PBE0-D3(BJ) predicts that the gas-phase reaction YCl2(OEt) → YCl2 + OEt has a length of the Y-O bond to the dissociating ligand before dissociation of 1.968 angstrom, a summed Wiberg-Mayer bond order to the departing ligand of 1.04, a relaxed bond stiffness (inverse compliance) of the bond being cleaved of 350 N/m, a sum of Bader atomic charges over the leaving ligand in the reactant of -0.68 e and a De to unrelaxed fragments of 491 kJ mol⁻¹.

HSE06 on r2SCAN+rVV10 geometries predicts that wurtzite GaN containing 8.33 at.% lanthanum relative to total cations (Ga44La4N48 SQS (one configuration), (0001) film strained biaxially by +1%, homogeneous +P to -P or reverse switching through the layered hexagonal structure) has a computed VBM–CBM gap (at the transition state) of 2.8 eV.

r2SCAN with a full core hole predicts that an O atom (neighbours Ga at 1.87 Å (which has 4 O), In at 2.13 Å (5 O), In at 2.16 Å (5 O)) in amorphous 3:1:1 indium-gallium-zinc oxide (quenched structure 4, no defects, broadening of 1 eV, energy axis shifted so the ZnO peak matches experiment) (remark: such values missed their lab check; a learned potential made the glass) has an E_onset (O K-edge, σ = 0.25 Mb) of 532.13 eV, an E_centroid (O K-edge XAS, 528–548 eV) of 538.64 eV, an oxygen K-edge absorption peak energy (1st of 3 peaks) of 534.3 eV, an energy position of oxygen K-edge XANES peak 2 of 3 of 540.6 eV and a position of the 3rd of 3 oxygen K-edge X-ray absorption peaks of 547.3 eV.

r²SCAN gives a suspended 0.66 nm diameter [110]-oriented nanowire of NbP (space group No. 109) (wire stoichiometry Nb5P5, 10 atoms in the 1D unit cell) (remark: partly reconstructed from the ideal cut) an electronic density of states at the Fermi energy, N(EF) of 0.442 states/(eV atom).

HSE06-D3//r2SCAN+rVV10 gives Sn(NMe2)4 adsorbed on Si(111), with one CH3 on each top Si atom (non-dissociative adsorption, θ = 0.87 nm⁻²) (remark: not checked against measurements) a binding energy to the surface (negative if bound) of -0.55 eV.

LAK ΔSCF on r2SCAN geometries predicts that an O atom (bonded to 3 Hf at 2.02 to 2.16 Å; 2.7 Å from the defect's centre; 4.4 Å into the monoclinic HfO2(010) from the electrode's outer plane) at C on O's site (2.2 Å into the monoclinic HfO2(010) from the electrode's outer plane) in a stack of monoclinic HfO2(010) sandwiched between TiN(001) electrodes with an excess of 3.7 O atoms/nm² (remark: atoms' shifts narrowly missed their lab check; one small model of the interface; the shift's zero is unsure by a few tenths of an eV) has a ΔEB(O 1s) with respect to the mean EB 3 to 5.5 Å from the metal in monoclinic HfO2(010) without the defect of -0.66 eV.

r2SCAN + SOC + Boltzmann transport with a constant mean free path predicts that Na2In (space group No. 20) (r²SCAN geometry, a < c < b setting) (remark: the same calculation in r2SCAN missed its lab check; its Fermi surface is small, so slight doping could change this greatly) has an ordinary RH at 295 K (H ∥ a, low-field limit, negative if electron-like) of -77.2 ×10⁻¹⁰ m³/C, an ordinary Hall coefficient R0 at 295 K in a weak field parallel to b (negative for electron-like carriers) of -212 ×10⁻¹⁰ m³/C, a normal Hall coefficient at 295 K in a weak magnetic field parallel to c (negative for n-type conduction) of -344 ×10⁻¹⁰ m³/C and an orientationally averaged weak-field ordinary Hall coefficient at 295 K of -211 ×10⁻¹⁰ m³/C.

rev-vdW-DF2 predicts that cyclo[CH(SiI3)CHCHCHCH] in the adsorbed state on the (210) facet of TiSi terminated by silicon (Miller indices for b < c < a) has a smallest bond length between I of the adsorbate and Ti of the surface of 2.83 angstrom, a nearest-neighbour distance from adsorbate Si to surface Si of 2.45 angstrom, a smallest bond length between I of the adsorbate and Si of the surface of 3.10 angstrom, a maximum I–Si bond distance in the adsorbate of 2.82 angstrom, a Si–C bond distance in the adsorbate of 1.99 angstrom and a maximum C–C bond distance in the adsorbate of 1.49 angstrom.

PBEsol on r2SCAN+rVV10 geometries predicts that TiO2 (rutile phase, 8-f.u. supercell, 3 Ti replaced with Sn) (one SQS supercell, lattice relaxed at 0 GPa, space group Imm2, axes as in ideal rutile with a ≤ b) (remark: this method missed its lab check; functionals give different space groups) has a high-frequency dielectric constant along a of 5.89, an optical dielectric constant along the b axis of 5.89 and a c-axis electronic dielectric constant of 6.90.

LAK on r2SCAN geometries predicts that a Zn atom (bonded to 4 O at 1.95 to 2.00 Å) in low-density amorphous InGaZnO4 (5.53 g/cm³) (quenched sample no. 1, free of defects) (remark: such values missed their lab check; a learned potential made the glass) has a ⁶⁷Zn quadrupole coupling C_Q (eQV_zz/h) of -15.9 MHz.

ωB97M-V/C-PCM//B3LYP-D4 gives Ga–N bond scission in aqueous Ga(OH)2(H2O)-NHGa(OH)2(H2O), a molecular model of GaN, by H2O with the aid of NH3 (reactants plus 3 explicit H2O, etchant conc. 1 M, hydrolysis route) (remark: this method missed its lab check; the change with temperature is unreliable; the metal has fewer neighbors than in many solids, so may react far more easily than its film; the metal may hold too few waters; ωB97M-V's barriers on metals are below measured ones; forms with a further bridge, which can be much lower, were left out) a log10 of the per-bond transition state theory rate in s⁻¹ at 80 °C in 1 M etchant of 4.8.

DD-RSH-CAM predicts that B at the Mg position in MgO (remark: the host's gap may be too wide; this method missed its lab check) has a charge-state transition level (+/0) referenced to the VBM of 7.25 eV, a charge-state transition level (+/0) under the CBM of 1.27 eV, a charge-state transition level (0/−) referenced to the VBM of 7.64 eV and a charge-state transition level (0/−) under the CBM of 0.89 eV.